Computed values

We ran AMSET in r²SCAN with spin-orbit coupling on AuInO$_{2}$ (No. 166) (temperature: 300, carriers: electrons, doping: 19) and found that its n-type carrier mobility at 300 K computed with AMSET is 161 cm² V⁻¹ s⁻¹, its Seebeck coefficient calculated with AMSET at 300 K and an electron concentration of 10¹⁹ cm⁻³ is -192 μV/K and its n-type PF_max at 300 K calculated with AMSET is 6.1 μW/(cm K²). We ran AMSET, without screening, in r²SCAN with spin-orbit coupling on HgTe$_{6}$ (No. 5) (temperature: 300, carriers: electrons, doping: 19) and found that its n-type carrier mobility at 300 K computed with AMSET is 82 cm² V⁻¹ s⁻¹, its Seebeck coefficient calculated with AMSET at 300 K and an electron concentration of 10¹⁹ cm⁻³ is -343 μV/K and its n-type PF_max at 300 K calculated with AMSET is 38.8 μW/(cm K²). We ran AMSET (r²SCAN's bands fitted to HSE06's, with spin-orbit coupling) on perovskite CdSnO$_{3}$ (temperature: 300, bands: hse06, carriers: electrons, doping: 19) and found that its n-type carrier mobility at 300 K computed with AMSET is 129 cm² V⁻¹ s⁻¹, its electron mobility μ$_{e}$ at 300 K along the second-highest-mobility axis (AMSET) is 129 cm² V⁻¹ s⁻¹, its fraction of electron scattering due to polar phonons in the pure crystal at 300 K is 99 %, its polar optical phonon scattering rate of electrons in the pure crystal at 300 K is 63.2 per ps, its electron mobility at n = 10¹⁹ cm⁻³ and 300 K (AMSET) is 177 cm² V⁻¹ s⁻¹ and its electrical conductivity at an electron concentration of 10¹⁹ cm⁻³ and 300 K (AMSET) is 284 S/cm. When YInTeSe (R3m) (temperature: 300, bands: hse06, carriers: electrons, doping: 19) is calculated with AMSET without the carriers' screening of phonons (r²SCAN's bands fitted to HSE06's, with spin-orbit coupling), the n-type carrier mobility at 300 K computed with AMSET is 21 cm² V⁻¹ s⁻¹, the electron mobility μ$_{e}$ at 300 K along the second-highest-mobility axis (AMSET) is 30 cm² V⁻¹ s⁻¹, the fraction of electron scattering due to polar phonons in the pure crystal at 300 K is 96 %, the polar optical phonon scattering rate of electrons in the pure crystal at 300 K is 128.5 per ps, the electron mobility at n = 10¹⁹ cm⁻³ and 300 K (AMSET) is 19 cm² V⁻¹ s⁻¹ and the electrical conductivity at an electron concentration of 10¹⁹ cm⁻³ and 300 K (AMSET) is 31 S/cm. We ran AMSET, without screening, in r²SCAN with spin-orbit coupling on Te$_{3}$S (No. 152) (temperature: 300, carriers: electrons, doping: 19) and found that its n-type carrier mobility at 300 K computed with AMSET is 79 cm² V⁻¹ s⁻¹, its Seebeck coefficient calculated with AMSET at 300 K and an electron concentration of 10¹⁹ cm⁻³ is -304 μV/K and its n-type PF_max at 300 K calculated with AMSET is 16.8 μW/(cm K²). When In$_{2}$SiTe (No. 122) (temperature: 300, bands: hse06, carriers: electrons, doping: 19) is calculated with AMSET without the carriers' screening of phonons (r²SCAN's bands fitted to HSE06's, with spin-orbit coupling), the n-type carrier mobility at 300 K computed with AMSET is 2055 cm² V⁻¹ s⁻¹, the electron mobility μ$_{e}$ at 300 K along the second-highest-mobility axis (AMSET) is 2056 cm² V⁻¹ s⁻¹, the fraction of electron scattering due to polar phonons in the pure crystal at 300 K is 95 %, the polar optical phonon scattering rate of electrons in the pure crystal at 300 K is 10.5 per ps, the electron mobility at n = 10¹⁹ cm⁻³ and 300 K (AMSET) is 819 cm² V⁻¹ s⁻¹ and the electrical conductivity at an electron concentration of 10¹⁹ cm⁻³ and 300 K (AMSET) is 1312 S/cm. We ran AMSET in r²SCAN with spin-orbit coupling on ZnGaGeN$_{3}$ (No. 20) (temperature: 300, carriers: electrons, doping: 19) and found that its n-type carrier mobility at 300 K computed with AMSET is 1461 cm² V⁻¹ s⁻¹, its Seebeck coefficient calculated with AMSET at 300 K and an electron concentration of 10¹⁹ cm⁻³ is -102 μV/K and its n-type PF_max at 300 K calculated with AMSET is 6.2 μW/(cm K²). When CuSeCl$_{5}$ (No. 5) (temperature: 300, bands: hse06, carriers: electrons, doping: 19) is calculated with AMSET without the carriers' screening of phonons (r²SCAN's bands fitted to HSE06's, with spin-orbit coupling), the n-type carrier mobility at 300 K computed with AMSET is 12 cm² V⁻¹ s⁻¹, the electron mobility μ$_{e}$ at 300 K along the second-highest-mobility axis (AMSET) is 1 cm² V⁻¹ s⁻¹, the fraction of electron scattering due to polar phonons in the pure crystal at 300 K is 82 %, the polar optical phonon scattering rate of electrons in the pure crystal at 300 K is 177.1 per ps, the electron mobility at n = 10¹⁹ cm⁻³ and 300 K (AMSET) is 10 cm² V⁻¹ s⁻¹ and the electrical conductivity at an electron concentration of 10¹⁹ cm⁻³ and 300 K (AMSET) is 15 S/cm. We ran AMSET (r²SCAN's bands fitted to HSE06's, without spin-orbit coupling) on MgB$_{4}$ (No. 62) (temperature: 300, bands: hse06, carriers: electrons, doping: 19) and found that its n-type carrier mobility at 300 K computed with AMSET is 88 cm² V⁻¹ s⁻¹, its electron mobility μ$_{e}$ at 300 K along the second-highest-mobility axis (AMSET) is 93 cm² V⁻¹ s⁻¹, its fraction of electron scattering due to polar phonons in the pure crystal at 300 K is 97 %, its polar optical phonon scattering rate of electrons in the pure crystal at 300 K is 41.3 per ps, its electron mobility at n = 10¹⁹ cm⁻³ and 300 K (AMSET) is 85 cm² V⁻¹ s⁻¹ and its electrical conductivity at an electron concentration of 10¹⁹ cm⁻³ and 300 K (AMSET) is 136 S/cm. We ran AMSET (r²SCAN's bands fitted to HSE06's, with spin-orbit coupling) on GaAsO$_{4}$ (No. 109) (temperature: 300, bands: hse06, carriers: electrons, doping: 19) and found that its n-type carrier mobility at 300 K computed with AMSET is 229 cm² V⁻¹ s⁻¹, its electron mobility μ$_{e}$ at 300 K along the second-highest-mobility axis (AMSET) is 216 cm² V⁻¹ s⁻¹, its fraction of electron scattering due to polar phonons in the pure crystal at 300 K is 95 %, its polar optical phonon scattering rate of electrons in the pure crystal at 300 K is 24.7 per ps, its electron mobility at n = 10¹⁹ cm⁻³ and 300 K (AMSET) is 181 cm² V⁻¹ s⁻¹ and its electrical conductivity at an electron concentration of 10¹⁹ cm⁻³ and 300 K (AMSET) is 290 S/cm. When TlGa$_{3}$O$_{6}$ (No. 8) (temperature: 300, carriers: electrons, doping: 19) is calculated with AMSET in r²SCAN with spin-orbit coupling, the n-type carrier mobility at 300 K computed with AMSET is 172 cm² V⁻¹ s⁻¹, the Seebeck coefficient calculated with AMSET at 300 K and an electron concentration of 10¹⁹ cm⁻³ is -108 μV/K and the n-type PF_max at 300 K calculated with AMSET is 3.3 μW/(cm K²). We ran AMSET, without screening, in r²SCAN with spin-orbit coupling on Sr$_{2}$CuBi (No. 225) (temperature: 300, carriers: electrons, doping: 19) and found that its n-type carrier mobility at 300 K computed with AMSET is 908 cm² V⁻¹ s⁻¹ and its Seebeck coefficient calculated with AMSET at 300 K and an electron concentration of 10¹⁹ cm⁻³ is -302 μV/K. When CuCdAuSiTe$_{4}$ (No. 82) (temperature: 300, bands: hse06, carriers: electrons, doping: 19) is calculated with AMSET without the carriers' screening of phonons (r²SCAN's bands fitted to HSE06's, with spin-orbit coupling), the n-type carrier mobility at 300 K computed with AMSET is 930 cm² V⁻¹ s⁻¹, the electron mobility μ$_{e}$ at 300 K along the second-highest-mobility axis (AMSET) is 902 cm² V⁻¹ s⁻¹, the fraction of electron scattering due to polar phonons in the pure crystal at 300 K is 92 %, the polar optical phonon scattering rate of electrons in the pure crystal at 300 K is 13.5 per ps, the electron mobility at n = 10¹⁹ cm⁻³ and 300 K (AMSET) is 369 cm² V⁻¹ s⁻¹ and the electrical conductivity at an electron concentration of 10¹⁹ cm⁻³ and 300 K (AMSET) is 591 S/cm. When SnGe$_{3}$O$_{8}$ (No. 65) (temperature: 300, carriers: electrons, doping: 19) is calculated with AMSET in r²SCAN with spin-orbit coupling, the n-type carrier mobility at 300 K computed with AMSET is 346 cm² V⁻¹ s⁻¹, the Seebeck coefficient calculated with AMSET at 300 K and an electron concentration of 10¹⁹ cm⁻³ is -106 μV/K and the n-type PF_max at 300 K calculated with AMSET is 3.9 μW/(cm K²). When cubic SrGeO$_{3}$ (temperature: 300, bands: hse06, carriers: electrons, doping: 19) is calculated with AMSET (r²SCAN's bands fitted to HSE06's, with spin-orbit coupling), the n-type carrier mobility at 300 K computed with AMSET is 365 cm² V⁻¹ s⁻¹, the electron mobility μ$_{e}$ at 300 K along the second-highest-mobility axis (AMSET) is 365 cm² V⁻¹ s⁻¹, the fraction of electron scattering due to polar phonons in the pure crystal at 300 K is 95 %, the polar optical phonon scattering rate of electrons in the pure crystal at 300 K is 22.4 per ps, the electron mobility at n = 10¹⁹ cm⁻³ and 300 K (AMSET) is 277 cm² V⁻¹ s⁻¹ and the electrical conductivity at an electron concentration of 10¹⁹ cm⁻³ and 300 K (AMSET) is 444 S/cm. When NaCu$_{3}$TiSe$_{4}$ (No. 215) (temperature: 300, bands: hse06, carriers: electrons, doping: 19) is calculated with AMSET without the carriers' screening of phonons (r²SCAN's bands fitted to HSE06's, with spin-orbit coupling), the n-type carrier mobility at 300 K computed with AMSET is 15 cm² V⁻¹ s⁻¹, the electron mobility μ$_{e}$ at 300 K along the second-highest-mobility axis (AMSET) is 15 cm² V⁻¹ s⁻¹, the fraction of electron scattering due to polar phonons in the pure crystal at 300 K is 71 %, the polar optical phonon scattering rate of electrons in the pure crystal at 300 K is 46.7 per ps, the electron mobility at n = 10¹⁹ cm⁻³ and 300 K (AMSET) is 9 cm² V⁻¹ s⁻¹ and the electrical conductivity at an electron concentration of 10¹⁹ cm⁻³ and 300 K (AMSET) is 14 S/cm.